crystal & space group & system & theory & remark & result \\
\hline
PdSr2Ba6 & Fm-3m & N_i (q = 0), 36-site supercell & GGA-PBEsol & doubtful: the moment doesn't fit the electron count, so bands are partly filled on this k-mesh & total spin moment ms of the cell 1.269 μB; maximum local spin moment 0.027 μB \\
Zr2TaNbSe4Te4 & C2/m & - & PET-OMAD-S (machine-learned potential) & doubtful: it includes the strain energy of another functional's geometry & heat of formation -0.86 eV atom⁻¹ \\
Hf3C2Sb & P63/mmc & neutral Hf vacancy (3-fold site), 48-atom cell & optB88-vdW & - & density of states within about 0.4 eV of the Fermi energy 0.335 states/eV per atom \\
ZrMgLi2S4 & P2/m & - & GGA-PBEsol & - & mean atomic volume 17.3 A^3/atom \\
Co2LaSiP & I4mm & Se_P, substitution level 1/5 & optB88-vdW & doubtful: it includes the strain energy of another functional's geometry & substitutional energy 0.67 eV \\
Pd4V3Ta & I4mm & - & PET-OMat-S (machine-learned potential) & - & mean atomic volume 15.0 A^3/atom \\
Al2InAs2Sb & Pm & Sn_In (next to 3 As and 1 Sb), substitution level 1/4 & r²SCAN & doubtful & substitutional energy 1.24 eV \\
SnZrS2Se2 & C2/m & Pt_Sn, substitution level 1/6 & r2SCAN+D3(BJ)-ATM & - & calculated largest energy gap near the Fermi level 0.386 eV; calculated energy of the lowest unoccupied state relative to the highest occupied state 0.386 eV \\
Pd9Fe2Mg & P4/mmm & V_Pd (q = 0) (site 1 of 4), 48-site supercell & r²SCAN & - & density of states within about 0.4 eV of the Fermi energy 0.686 states/eV per atom; spin polarization near the Fermi level -29.22 %; total spin moment ms of the cell 35.55 μB; maximum local spin moment 3.548 μB \\
ordered W0.5Mo0.5Rh & Pmm2 & - & r²SCAN & - & cell length a 2.739 Å; b-axis lattice constant 4.415 Å; cell parameter along the c axis 4.813 Å \\
Rh3NiGa2 & P4/mmm & - & PBEsol+DMFT & - & largest lasting magnetic moment of any d shell in the paramagnetic regime 0.654 μB; maximum instantaneous local moment of a d shell 1.195 μB \\
MoAs2 & Cmc21 & - & HSE & - & density of states within about 0.4 eV of the Fermi energy 0.157 states/eV per atom \\
Al3AgY4 & - & (110)-oriented film, thickness ~10 Å, Ga replacing the outermost Al atoms & HSE & - & density of states within about 0.2 eV of the Fermi energy 0.492 states/eV per atom \\
Mo3TaNb12 & Amm2 & - & SG4 & - & density of states within about 0.4 eV of the Fermi energy 1.148 states/eV per atom; formation energy referenced to the I4/mmm phases of Nb3Mo and Nb3Ta -0.674 meV per atom \\
Bi3Mn2 & R-3c & - & GGA-PBEsol & - & bulk modulus K 47 GPa \\
PtAu2 & P-3m1 & (11-20) surface, 5.7 Å film & GGA-PBEsol & - & work function 5.23 eV \\